Calculated properties

| crystal | space group | system | method | remark | result |
|---|---|---|---|---|---|
| monoclinic ZnBeSe2 (zinc beryllium selenide) | Cm, No. 8 | (11-3) slab, terminated by ZnBeSe over Se, from the bulk band edges | r²SCAN | - | ionization energy 5.86 eV |
| HfS3 | P21/m | - | r2SCAN+rVV10 | - | nearest neighbours (S–S) 2.08 Å; nearest neighbours (Hf–S) 2.58 Å |
| tetragonal ZnGa2Se4 (zinc gallium selenide) | P-42m, No. 111 | gallium self-interstitial (Ga_i) | HSE06 | - | transition level above valence band (+3/+1) 1.55 eV; transition level below conduction band (+3/+1) 0.62 eV |
| calcium ferrite-type In2SrO4 | - | indium-site tin (Sn_In), site 4c at 0.08 0.25 0.89 | DD-RSH-CAM | further charges may be stable | transition level above valence band (+1/0) 4.57 eV; transition level below conduction band (+1/0) 0.02 eV |
| Ga0.5Mn0.5Ni | Pm-3m, No. 221 | random-alloy phase | r²SCAN | The cell didn't keep the structure that is given, since it was strained by 7%, so its values are those of a distorted form | energy of formation -0.34 eV/atom |
| monoclinic Pd2P2O7(100) surface | C2/c, No. 15 | terminated by half a plane of Pd over O | r²SCAN | - | outer atoms move out from slab middle (Pd) -0.67 Å |
| cubic ordered GaAs0.875P0.125 | F-43m, No. 216 | arsenic antisite on the gallium site (As_Ga), site 16e at 0.13 0.13 0.13 | r2SCAN with HSE06 band edges | further charges may be stable | transition level above valence band (+2/+1) 0.38 eV; transition level below conduction band (+2/+1) 1.12 eV; transition level above valence band (+1/0) 0.74 eV; transition level below conduction band (+1/0) 0.75 eV |
| hexagonal YAuGe (yttrium gold germanide) | P63mc, No. 186 | (0001) slab, terminated by Au over Ge and, on the other side, terminated by Y over Ge | r²SCAN | - | mean surface energy 1.39 J/m²; mean tensile surface stress averaged over directions 0.8 N/m |
| olivine-type SnMg2S4 | - | tin antisite on the magnesium site (Sn_Mg), site 4a at 0 0 0 | r2SCAN with HSE06 band edges | further charges may be stable | transition level above valence band (+2/+1) 1.53 eV; transition level below conduction band (+2/+1) 1.71 eV; transition level above valence band (+1/0) 1.75 eV; transition level below conduction band (+1/0) 1.49 eV |
| tetragonal Ir4Ge5 (iridium germanide) | P-4c2, No. 116 | (100) slab, terminated by Ge over Ge and 4 Ir | r²SCAN | - | work function 4.78 eV |
| Ga5Y3O12 garnet | - | yttrium-site zirconium (Zr_Y), in the growth that favours it most | r2SCAN with HSE06 band edges | further charges may be stable | formation energy with Fermi level at valence band top (charge +1) -3.08 eV; formation energy with Fermi level at valence band top (charge 0) 1.40 eV |
| monoclinic Mg5CdS6 (magnesium cadmium sulfide) | C2/m, No. 12 | (10-1) slab, terminated by Mg5CdS6 over Mg5CdS6, from the bulk band edges | HSE06 | - | ionization energy 5.69 eV |
| InAl7N8 | Cm | In on Al's site, site 2a at 0.09 0 0.67, in equilibrium with the phases into which the crystal would decompose | r2SCAN with HSE06 band edges | - | formation energy with Fermi level at valence band top (charge 0) 0.28 eV; formation energy with Fermi level at valence band top (charge -1) 5.49 eV |
| rhombohedral CaBa2C6O6N6 | R-3, No. 148 | calcium-site lithium (Li_Ca), in equilibrium with the phases into which the crystal would decompose | r2SCAN with HSE06 band edges | further charges may be stable | formation energy with Fermi level at valence band top (charge 0) 2.97 eV; formation energy with Fermi level at valence band top (charge -1) 4.13 eV |
| hexagonal SrCuSb (strontium copper antimonide) | P63/mmc, No. 194 | strontium-site lithium (Li_Sr) | HSE06 | - | transition level above valence band (0/-1) 0.00 eV; transition level below conduction band (0/-1) 0.40 eV |
| beta-Si3N4 | P63/m, No. 176 | nitrogen-site oxygen (O_N), site 2c at 1/3 2/3 0.25, in the growth that favours it most | r2SCAN with HSE06 band edges | - | formation energy with Fermi level in mid gap 1.37 eV |